Formula & Space group & Theory & Intrinsic coercive field E_c (upper bound) [MV/cm] \\
\hline
wurtzstannite copper cadmium germanium sulfide & - & DFT-r2SCAN & 44.7 \\
AgBi2SbS6 & R3, rhombohedral & r2SCAN+rVV10 & 44.7 \\